Simulation summary

defect chalcopyrite CdGa2Te4 in I-4 by r2SCANh → theoretical band gap 2.1 eV
zinc-blende AlAs by DD-r2SCANH with spin-orbit coupling → theoretical band gap 2.2 eV; vs experiment: band gap 2.2 eV (298 K)